| Crystal | Space group | Functional | CIELAB lightness | CIELAB a* | b* coordinate in CIELAB colour space | CIELAB chroma C* |
|---|---|---|---|---|---|---|
| La₂Sc₂As₂O | I4/mmm | r2SCAN | 58 | 18 | -5 | 19 |